DFT results

formula; space group; functional; result
In₂PdNa₂O₆; C2/m; r²SCAN; atomic volume 13.1 A^3/atom
Ca8Ir2Zn; Cm; r²SCAN; "plasma energy 2.28 eV; RMS Fermi velocity 3.37 ×10⁵ m/s; ρ_0λ product 33.4 ×10⁻¹⁶ Ω m²; minimum plasma frequency 2.13 eV; max. plasma freq. 2.40 eV; resistivity × MFP along the best axis 31.1 ×10⁻¹⁶ Ω m²"
MnSb₃P₆O₂₄; P1; r2SCAN+U shifted to the HSE06 gap; "principal refractive index at 589 nm (57° from b) 1.64; refractive index n for 589 nm light polarised at 17° to the c axis 1.67; index of refraction at 589 nm along a principal axis tilted 16° from a 1.68"
SnFeTl₂F₆; Pmmn; r2SCAN+U; energy separation to the next valence band of the same spin 0.00 eV